First-principles data

* amorphous indium-zinc oxide (1:5 In:Zn), Zn atom (bonded to 4 O; 2.99 Å from the defect) at interstitial H (charge -1; as a hydroxyl; nearest metals Zn at 2.4 Å, Zn at 2.5 Å, Zn at 2.7 Å, Zn at 2.8 Å and Zn at 2.8 Å): DFT (r2SCAN) (remark: not checked against measurements; a learned potential made the glass; it may ionize in a larger cell; metals trap two of the electrons, and in HSE06 such forms are almost never as stable as charge +1; without the cell's charged background, about 0.2 eV higher per unit of positive charge; with the core hole its sign may differ) initial-state Zn 1s binding-energy shift (relative to its element's mean in the defect-free film) -0.35 eV, initial-state Zn 1s binding-energy shift (relative to the same atom without the defect) -0.10 eV
* amorphous Ga-Zn oxide (Ga:Zn = 1:5), Zn atom (bonded to 3 O; to 5 O without the defect; 3.62 Å from the defect) at an O vacancy holding two H (charge +2; as one H on metal and a hydroxyl; the missing O was bonded to 2 Ga and 1 Zn; nearest metals Ga at 1.7 Å, Zn at 2.0 Å, Ga at 2.9 Å, Zn at 3.0 Å and Ga at 3.3 Å): DFT (r2SCAN) (remark: not checked against measurements; a learned potential made the glass; without the cell's charged background, about 0.2 eV higher per unit of positive charge; with the core hole its sign may differ) initial-state Zn 1s binding-energy shift (relative to its element's mean in the defect-free film) 0.98 eV, initial-state Zn 1s binding-energy shift (relative to the same atom without the defect) 0.69 eV
* amorphous gallium-zinc oxide (1:1 Ga:Zn), Zn atom (bonded to 4 O; 3.61 Å from the defect) at an O vacancy (charge +2; the missing O was bonded to 1 Ga and 2 Zn; nearest metals Zn at 1.9 Å, Ga at 2.4 Å, Zn at 2.4 Å, Ga at 2.7 Å and Zn at 2.8 Å): DFT (r2SCAN) (remark: not checked against measurements; a learned potential made the glass; without the cell's charged background, about 0.2 eV higher per unit of positive charge; with the core hole its sign may differ) initial-state Zn 1s binding-energy shift (relative to its element's mean in the defect-free film) 0.51 eV, initial-state Zn 1s binding-energy shift (relative to the same atom without the defect) 0.34 eV
* amorphous indium-zinc oxide (1:3 In:Zn), Zn atom (bonded to 4 O; 1.80 Å from the defect) at an O vacancy (charge +2; the missing O was bonded to 4 Zn; nearest metals Zn at 1.8 Å, Zn at 1.9 Å, Zn at 2.0 Å, Zn at 2.1 Å and Zn at 3.0 Å): DFT (r2SCAN) (remark: not checked against measurements; a learned potential made the glass; without the cell's charged background, about 0.2 eV higher per unit of positive charge; with the core hole its sign may differ) initial-state Zn 1s binding-energy shift (relative to its element's mean in the defect-free film) 0.34 eV, initial-state Zn 1s binding-energy shift (relative to the same atom without the defect) 0.20 eV
* amorphous gallium-zinc oxide (1:2 Ga:Zn), Zn atom (neighbours O at 1.95, 2.00 and 2.32 Å; H at 1.56 Å; nearest metal Zn at 2.77 Å; 1.56 Å from the defect) at an O vacancy holding one H (charge -1; as H on metal; the missing O was bonded to 1 Ga and 2 Zn; nearest metals Zn at 1.5 Å, Ga at 1.6 Å, Zn at 1.9 Å, Ga at 3.2 Å and Zn at 3.2 Å): DFT (r2SCAN) (remark: not checked against measurements; a learned potential made the glass; metals trap two of the electrons, and in HSE06 such forms are almost never as stable as charge +1; without the cell's charged background, about 0.2 eV higher per unit of positive charge; with the core hole its sign may differ) initial-state Zn 1s binding-energy shift (relative to its element's mean in the defect-free film) 0.27 eV, initial-state Zn 1s binding-energy shift (relative to the same atom without the defect) 0.28 eV